HSE06 gives CsTlMo2O8 (P-3m1, no. 164) a calculated least direct gap of 4.74 eV, a calculated band gap with spin-orbit coupling of 4.75 eV and a calculated least direct gap with spin-orbit coupling of 4.75 eV.
r²SCAN+U gives YScCr2O8 (F222, no. 22) a calculated least direct gap of 0.58 eV.
HSE06 predicts that Y2MnSe4 (Fd-3m, no. 227) has a calculated least direct gap of 2.02 eV.
HSE06 gives C20H14ClN (P-1, no. 2) a calculated least direct gap of 3.83 eV and a calculated band gap with spin-orbit coupling of 3.74 eV.